Q: What does ωB97X-D3(BJ) give for the RuO(C2H5)F3···Al(C2H5)2F product complex formed by gas-phase ligand exchange between RuOF4 and Al(C2H5)3 (in the singlet electronic state)?
A: The ruthenium–fluorine distance for the bond that the reaction cleaves is 2.16 angstrom, the Mayer bond index of the Ru-F bond that the reaction cleaves is 0.35, the aluminum–carbon distance for the bond that the reaction cleaves is 3.52 angstrom, the Mayer bond index of the Al-C bond that the reaction cleaves is 0.00, the Ru–C distance (bond formed in the reaction) is 2.09 angstrom and the MBO of the Ru–C bond that forms in the reaction is 0.93.

Task: estimate the ωB97X-D3(BJ) result for an intermediate in the gas-phase formation of RuOF3I and AlFI2 from RuOF4 and AlI3 via ligand exchange (spin singlet, original and newly formed bonds coexisting).
Answer: ruthenium–fluorine distance for the bond that the reaction cleaves 2.32 angstrom, Mayer bond index of the Ru-F bond that the reaction cleaves 0.26, aluminum–iodine distance for the bond that the reaction cleaves 2.72 angstrom, Mayer bond index of the Al-I bond that the reaction cleaves 0.48, Ru–I distance (bond formed in the reaction) 2.63 angstrom and MBO of the Ru–I bond that forms in the reaction 0.93